DFT results

[GGA-PBEsol] TiCu2Al [P4mm]: density of states within about 0.4 eV of the Fermi level = 0.460 states/eV per atom
[r²SCAN] SrCu3Ge2 (110) [C2/m], 11.6 Å slab: density of states within about 0.2 eV of the Fermi level = 0.442 states/eV per atom
[r²SCAN] RhPt2Bi4 [C2/m]: formation energy = -0.3 eV/atom
[GGA-PBEsol] Sc6GeS5 [C2/m], (010) surface, 16.5 Å film: density of states within about 0.2 eV of the Fermi level = 0.503 states/eV per atom
[r²SCAN] Ti3Co [Imm2], (100) surface, 4.3 Å film (remark: doubtful): net magnetic moment = 0.3 μB/atom
[r²SCAN] V4GaSiN2 [P-6m2], manganese at the vanadium position (Mn_V) (site 1 of 2), site fraction 1/16 (remark: doubtful): lattice constant a = 2.897 Å, lattice constant c = 12.50 Å, mean distance from the doped site to its 3 nearest neighbours = 2.064 Å, change in volume per atom = 0.637 %
[GGA-PBEsol] Sr6GeN2 [C2/m]: density of states within about 0.2 eV of the Fermi level = 0.566 states/eV per atom
[GGA-PBEsol] V3GaC [Cmcm]: density of states within about 0.2 eV of the Fermi level = 0.609 states/eV per atom, shear modulus (Hill average) = 96.35 GPa, Young's modulus (Hill average) = 248.6 GPa, Poisson's ratio (Hill average) = 0.290, longitudinal speed of sound in a polycrystal = 7.026 km/s, transverse speed of sound in a polycrystal = 3.821 km/s